formula	system	method	remark	E$_{rel}$ (reference: AbBcA BaAcB stacking) [meV per unit cell]	interlayer spacing d (between the facing atomic planes) [Å]
bilayer of α-In2Se3-type Al2Te3 (fourfold side down) in AbBcA AcCbA stacking	registry given bottom first, anions in caps	optB86b-vdW	not checked against measurements; rough, as the gap is nearly or fully closed; sensitive to the choice of valence shells	94.56	4.186